Computed values

Crystal  Space group  System  Method  Work function [eV]
ThOsSi3  I4mm  (100) surface, 6.3 Å film  DFT-PBEsol  4.2
Au₂NiZn₂  -  film, in (001) orientation,, ca. 11 Å thick, in the ordered crystal's own setting, outermost Zn sites occupied by Cu  DFT (LDA)  5.0